Compound	Symmetry	System	Method	Result
Li5V3O8	#12	-	r2SCAN+U	crystallographic density Dx 3.84 g/cm^3; formation energy ΔEcp relative to the most competing phases 34 meV atom⁻¹
KNaLi2O2	P4/nmm	-	DFT-r2SCAN	crystallographic density Dx 2.59 g/cm^3; formation energy ΔEcp relative to the most competing phases 20 meV atom⁻¹; atomization energy per atom 3.40 eV per atom
AlV2BO8	C2	-	DFT-r2SCAN	calculated band gap Eg 3.41 eV
YWC2 (101) surface	#62	-	DFT-r2SCAN	workfunction 2.70 eV
Li2CdSiSe4	#82	-	HSEsol	volume per atom 23.6 A^3/atom
LiS	#140	-	DFT-HSE06	formation energy from the elements -0.96 eV per atom
La3Pt3Bi4	#220	-	DFT-PBE	formation energy from the elements -0.91 eV per atom
NbSiSe4Br4	#1	treated as non-magnetic	r2SCAN+rVV10	volume per atom 30.3 A^3/atom
Li2NiSi	#129	-	DFT-r2SCAN	volume per atom 12.1 A^3/atom
Y2MnMoO6	#14	-	r2SCAN+U	calculated smallest direct gap 1.46 eV
Rb2PtBr5	#123	-	HSEsol	formation energy from the elements -1.20 eV per atom
NaGa2H7	#14	-	DFT-HSE06	calculated band gap Eg 5.95 eV